Calculated properties

Task: estimate the transition-state theory on rev-vdW-DF2//r²SCAN+rVV10 result for the reaction Hf(NO3)4 → HfN4O12* (with its ring open) at a full inhibitor layer of aniline (bound by aniline → C6H6N* + ½ H2; 1.9 per nm²), less one molecule per cell, on bare Ru(0001) (1.57 nm² cell, gas at 10 Pa) (remark: not checked against measurements; from a constrained structure, not a true saddle; other bonds change too; with estimated vibrations).
Answer: log10 of the reverse rate constant in s⁻¹ at 250 °C -20.0

Task: estimate the transition-state theory on rev-vdW-DF2//r²SCAN+rVV10 result for the reaction EtI → C2H4* + I* + H* (in which further bonds part too; EtI = iodoethane) on clean tungsten (110) surface (lateral cell area 1.13 nm², under 10 Pa of gas) (remark: this method missed its lab check on sticking probabilities; a structure isn't fully relaxed; other bonds change too).
Answer: log10 of the reverse rate constant in s⁻¹ at 250 °C -14.0

Task: estimate the transition-state theory on rev-vdW-DF2//r²SCAN+rVV10 result for the reaction MoCl5 → MoCl4* + Cl* at a full inhibitor layer of butanethiol (bound by BuSH → C4H9S* + ½ H2; 5.9 per nm²) on clean molybdenum (110) surface (lateral cell area 1.54 nm², under 10 Pa of gas) (remark: not checked against measurements; each molecule is taken to wait as the bound ion; from a constrained structure, not a true saddle; its electronic state is in doubt; the inhibitors move aside, over an unknown barrier; the top may be a constrained point on the way into the layer; with estimated vibrations).
Answer: log10 of the reverse rate constant in s⁻¹ at 400 °C -1.2

Q: What does transition-state theory on r²SCAN+rVV10 give for the reaction HfCp(NMe2)3 → C11H22HfN3* + H* (by C-H scission; HfCp(NMe2)3 = (cyclopentadienyl)tris(dimethylamido)hafnium) at a full inhibitor layer of trichloro(propyl)silane (bound by Si(nPr)Cl3 → SiC3H7Cl2* + Cl*; 2.0 per nm²) on bare Cu(111) (1.48 nm² cell, gas at 10 Pa) (remark: not checked against measurements; a product has no bond to the surface, and might desorb; the inhibitors move aside, over an unknown barrier; with estimated vibrations)?
A: The log10 of the reverse rate constant in s⁻¹ at 250 °C is 8.5.

Task: estimate the transition-state theory on r²SCAN+rVV10 result for the reaction F* + aniline → NHPh* + HF on amorphous HfO2 with 6.7 F per nm² (1.19 nm² cell, gas at 10 Pa) (remark: this method missed its lab check on sticking probabilities; one patch of a glass that a learned potential made; the slab has a lower form).
Answer: log10 of the reverse rate constant in s⁻¹ at 250 °C 6.4 and log10 of the fraction of impinging molecules that react at 250 °C -12.1

Task: estimate the transition-state theory on r²SCAN+rVV10 result for the reaction [C6H5S]* + Ru(tmm)(CO)3 → [C6H5S]Ru(tmm)(CO)2* + CO (Ru(tmm)(CO)3 = tricarbonyl(trimethylenemethane)ruthenium) at a full inhibitor layer of benzenethiol (bound by PhSH → C6H5S* + ½ H2; 2.8 per nm²) on clean TiN(100) (lateral cell area 1.78 nm², under 10 Pa of gas) (remark: not checked against measurements; a higher saddle may lie on the way; a spectator ligand has slipped on or left its metal; an unconfirmed saddle; with estimated vibrations).
Answer: log10 of the reverse rate constant in s⁻¹ at 250 °C 4.2 and log10 of the fraction of impinging molecules that react at 250 °C -16.0

Task: estimate the transition-state theory on rev-vdW-DF2//r²SCAN+rVV10 result for the reaction O-H* + Ru(EtCp)(dmpd) → O-Ru(EtCp)* + Hdmpd (Ru(EtCp)(dmpd) = (2,4-dimethylpentadienyl)(ethylcyclopentadienyl)ruthenium) at a full inhibitor layer of acetic acid (bound by AcOH + OH* → C2H3O2* + H2O; 3.4 per nm²) on amorphous SiO2 with 4.1 OH/nm² (lateral cell area 1.45 nm², under 10 Pa of gas) (remark: not checked against measurements; from a constrained structure, not a true saddle; one patch of a glass that a learned potential made; the slab has a lower form; with estimated vibrations).
Answer: log10 of the reverse rate constant in s⁻¹ at 250 °C 11.9 and log10 of the fraction of impinging molecules that react at 250 °C -16.3

Task: estimate the transition-state theory on HSE06-D3(BJ)//r²SCAN+rVV10 result for the reaction O-H* + GeCl4 → O-GeCl3* + HCl on amorphous Al2O3 with 7.2 OH per nm² (1.11 nm² cell, gas at 10 Pa) (remark: r2SCAN+rVV10 missed its lab check on sticking probabilities; one patch of a glass that a learned potential made; the slab has a lower form).
Answer: log10 of the reverse rate constant in s⁻¹ at 250 °C 8.7 and log10 of the fraction of impinging molecules that react at 250 °C 0.0